Task: estimate the r²SCAN + Boltzmann transport with a constant mean free path result for tetragonal Pd₅AlI₂ (I4/mmm) (r2SCAN structure) (remark: this method missed its lab check; without dispersion, so weakly bound layers or chains may lie too far apart; so anisotropic that a polycrystal's value can lie far from the mean).
Answer: 295 K ordinary Hall coeff. (low field, B along a, − for electrons, + for holes) -3.23 ×10⁻¹⁰ m³/C, normal Hall coefficient at 295 K in a weak magnetic field parallel to c (negative for n-type conduction) -4.48 ×10⁻¹⁰ m³/C and orientationally averaged weak-field ordinary Hall coefficient at 295 K -3.64 ×10⁻¹⁰ m³/C

Q: What does LAK + Boltzmann transport with a constant mean free path give for face-centered cubic potassium (r2SCAN structure) (remark: the same calculation in r2SCAN missed its lab check)?
A: The low-field ordinary Hall constant at 295 K (positive if hole-like) is -4.80 ×10⁻¹⁰ m³/C.

Task: estimate the HSE06 + Boltzmann transport with a constant mean free path result for tetragonal Zr₂Au₂In (P4/mbm) (r2SCAN structure) (remark: the same calculation in r2SCAN missed its lab check; a component's sign depends on the scattering that is assumed; so anisotropic that a polycrystal's value can lie far from the mean).
Answer: 295 K ordinary Hall coeff. (low field, B along a, − for electrons, + for holes) 1.91 ×10⁻¹⁰ m³/C, normal Hall coefficient at 295 K in a weak magnetic field parallel to c (negative for n-type conduction) -7.09 ×10⁻¹⁰ m³/C and orientationally averaged weak-field ordinary Hall coefficient at 295 K -1.09 ×10⁻¹⁰ m³/C

Task: estimate the PBEsol + Boltzmann transport with a constant relaxation time result for Pt3Bi2S2 (I213) (r2SCAN structure) (remark: the same calculation in r2SCAN missed its lab check on Hall coefficients for a constant mean free path).
Answer: low-field ordinary Hall constant at 295 K (positive if hole-like) 12.2 ×10⁻¹⁰ m³/C

Q: What does HSE06 + Boltzmann transport with a constant relaxation time give for rhombohedral Ba₂Mg₁₇ (R3̄m) (r2SCAN structure) (remark: the same calculation in r2SCAN missed its lab check on Hall coefficients for a constant mean free path)?
A: The 295 K ordinary Hall coeff. (low field, B along a, − for electrons, + for holes) is 2.69 ×10⁻¹⁰ m³/C, the normal Hall coefficient at 295 K in a weak magnetic field parallel to c (negative for n-type conduction) is 7.56 ×10⁻¹⁰ m³/C and the orientationally averaged weak-field ordinary Hall coefficient at 295 K is 4.31 ×10⁻¹⁰ m³/C.

Q: What does HSE06 + Boltzmann transport with a constant relaxation time give for Sr2Pt2Cd (Immm) (r2SCAN structure, axes a < b < c) (remark: the same calculation in r2SCAN missed its lab check on Hall coefficients for a constant mean free path; a component's sign depends on the scattering that is assumed)?
A: The 295 K ordinary Hall coeff. (low field, B along a, − for electrons, + for holes) is -0.152 ×10⁻¹⁰ m³/C, the ordinary low-field Hall coefficient RH for B ∥ b at 295 K (negative for electrons) is -1.35 ×10⁻¹⁰ m³/C, the normal Hall coefficient at 295 K in a weak magnetic field parallel to c (negative for n-type conduction) is 0.271 ×10⁻¹⁰ m³/C and the orientationally averaged weak-field ordinary Hall coefficient at 295 K is -0.411 ×10⁻¹⁰ m³/C.

Task: estimate the LAK + Boltzmann transport with a constant relaxation time result for tetragonal SrPd₂As₂ (I4/mmm) (r2SCAN structure) (remark: the same calculation in r2SCAN missed its lab check on Hall coefficients for a constant mean free path; a component's sign depends on the scattering that is assumed).
Answer: 295 K ordinary Hall coeff. (low field, B along a, − for electrons, + for holes) -0.138 ×10⁻¹⁰ m³/C, normal Hall coefficient at 295 K in a weak magnetic field parallel to c (negative for n-type conduction) -0.555 ×10⁻¹⁰ m³/C and orientationally averaged weak-field ordinary Hall coefficient at 295 K -0.277 ×10⁻¹⁰ m³/C

Q: What does PBEsol + Boltzmann transport with a constant mean free path give for hexagonal Ti₅Ge₃ (P6₃/mcm) (r2SCAN structure) (remark: the same calculation in r2SCAN missed its lab check; a component's sign depends on the scattering that is assumed)?
A: The 295 K ordinary Hall coeff. (low field, B along a, − for electrons, + for holes) is -0.537 ×10⁻¹⁰ m³/C, the normal Hall coefficient at 295 K in a weak magnetic field parallel to c (negative for n-type conduction) is 2.62 ×10⁻¹⁰ m³/C and the orientationally averaged weak-field ordinary Hall coefficient at 295 K is 0.516 ×10⁻¹⁰ m³/C.

Q: What does r²SCAN + Boltzmann transport with a constant relaxation time give for orthorhombic TaPtTe₅ (Cmcm) (r2SCAN structure, axes a < b < c) (remark: this method missed its lab check on Hall coefficients for a constant mean free path; without dispersion, so weakly bound layers or chains may lie too far apart; so anisotropic that a polycrystal's value can lie far from the mean; numerically unsure, as it hardly conducts in one direction)?
A: The 295 K ordinary Hall coeff. (low field, B along a, − for electrons, + for holes) is 24.9 ×10⁻¹⁰ m³/C, the ordinary low-field Hall coefficient RH for B ∥ b at 295 K (negative for electrons) is 4.58 ×10⁻¹⁰ m³/C, the normal Hall coefficient at 295 K in a weak magnetic field parallel to c (negative for n-type conduction) is 2.83 ×10⁻¹⁰ m³/C and the orientationally averaged weak-field ordinary Hall coefficient at 295 K is 10.8 ×10⁻¹⁰ m³/C.

Q: What does HSE06 + Boltzmann transport with a constant relaxation time give for gamma-Nb4N3 (I4/mmm) (r2SCAN structure) (remark: the same calculation in r2SCAN missed its lab check on Hall coefficients for a constant mean free path; a component's sign depends on the scattering that is assumed)?
A: The 295 K ordinary Hall coeff. (low field, B along a, − for electrons, + for holes) is 0.279 ×10⁻¹⁰ m³/C, the normal Hall coefficient at 295 K in a weak magnetic field parallel to c (negative for n-type conduction) is -0.788 ×10⁻¹⁰ m³/C and the orientationally averaged weak-field ordinary Hall coefficient at 295 K is -0.077 ×10⁻¹⁰ m³/C.

Task: estimate the r²SCAN + Boltzmann transport with a constant mean free path result for ZrBi (Cmcm) (r2SCAN structure, axes a < b < c) (remark: this method missed its lab check).
Answer: 295 K ordinary Hall coeff. (low field, B along a, − for electrons, + for holes) -0.342 ×10⁻¹⁰ m³/C, ordinary low-field Hall coefficient RH for B ∥ b at 295 K (negative for electrons) 6.42 ×10⁻¹⁰ m³/C, normal Hall coefficient at 295 K in a weak magnetic field parallel to c (negative for n-type conduction) 8.38 ×10⁻¹⁰ m³/C and orientationally averaged weak-field ordinary Hall coefficient at 295 K 4.82 ×10⁻¹⁰ m³/C

Q: What does PBEsol + Boltzmann transport with a constant mean free path give for hexagonal ZrPtAl (P6̄2c) (r2SCAN structure) (remark: the same calculation in r2SCAN missed its lab check; so anisotropic that a polycrystal's value can lie far from the mean)?
A: The 295 K ordinary Hall coeff. (low field, B along a, − for electrons, + for holes) is 5.15 ×10⁻¹⁰ m³/C, the normal Hall coefficient at 295 K in a weak magnetic field parallel to c (negative for n-type conduction) is 5.36 ×10⁻¹⁰ m³/C and the orientationally averaged weak-field ordinary Hall coefficient at 295 K is 5.22 ×10⁻¹⁰ m³/C.

Q: What does PBEsol + Boltzmann transport with a constant relaxation time give for cubic YCd₃ (Fm3̄m) (r2SCAN structure) (remark: the same calculation in r2SCAN missed its lab check on Hall coefficients for a constant mean free path)?
A: The low-field ordinary Hall constant at 295 K (positive if hole-like) is -4.13 ×10⁻¹⁰ m³/C.

Q: What does HSE06 + Boltzmann transport with a constant relaxation time give for orthorhombic Na₂HgPb (Cmcm) (r2SCAN structure, axes c < b < a) (remark: the same calculation in r2SCAN missed its lab check on Hall coefficients for a constant mean free path; a component's sign depends on the scattering that is assumed; so anisotropic that a polycrystal's value can lie far from the mean)?
A: The 295 K ordinary Hall coeff. (low field, B along a, − for electrons, + for holes) is -16.2 ×10⁻¹⁰ m³/C, the ordinary low-field Hall coefficient RH for B ∥ b at 295 K (negative for electrons) is 60.5 ×10⁻¹⁰ m³/C, the normal Hall coefficient at 295 K in a weak magnetic field parallel to c (negative for n-type conduction) is 42.0 ×10⁻¹⁰ m³/C and the orientationally averaged weak-field ordinary Hall coefficient at 295 K is 28.8 ×10⁻¹⁰ m³/C.

Task: estimate the LAK + Boltzmann transport with a constant mean free path result for Fe3C-type Pt₃Si (r2SCAN structure, axes c < a < b) (remark: the same calculation in r2SCAN missed its lab check; a component's sign depends on the scattering that is assumed).
Answer: 295 K ordinary Hall coeff. (low field, B along a, − for electrons, + for holes) 5.68 ×10⁻¹⁰ m³/C, ordinary low-field Hall coefficient RH for B ∥ b at 295 K (negative for electrons) -2.62 ×10⁻¹⁰ m³/C, normal Hall coefficient at 295 K in a weak magnetic field parallel to c (negative for n-type conduction) 9.02 ×10⁻¹⁰ m³/C and orientationally averaged weak-field ordinary Hall coefficient at 295 K 4.03 ×10⁻¹⁰ m³/C

Task: estimate the LAK + Boltzmann transport with a constant relaxation time result for hexagonal LuAuSi (P6̄m2) (r2SCAN structure) (remark: the same calculation in r2SCAN missed its lab check on Hall coefficients for a constant mean free path; the mean Hall coefficient's sign depends on the scattering that is assumed).
Answer: 295 K ordinary Hall coeff. (low field, B along a, − for electrons, + for holes) 33.4 ×10⁻¹⁰ m³/C, normal Hall coefficient at 295 K in a weak magnetic field parallel to c (negative for n-type conduction) 94.5 ×10⁻¹⁰ m³/C and orientationally averaged weak-field ordinary Hall coefficient at 295 K 53.8 ×10⁻¹⁰ m³/C